crystal & system & functional & remark & Ir-O distance in the transition state (breaking bond) [Å] & O-H distance in the transition state (forming bond) [Å] & magnitude of the transition state's imaginary frequency (rigid slab) [cm-1] & net Bader charge on the adsorbate in the transition state [e] & zero-point correction to the forward barrier [eV] \\
\hline
reaction Ir(C2H4)2(acac)* + H* → Ir(C2H4)2* + Hacac* on Ir(211) & Hacac: acetylacetone (enol), acac: acetylacetonate & rev-vdW-DF2 & DFT didn't follow the whole path & 2.12 & 3.54 & 39 & -0.10 & -0.01 \\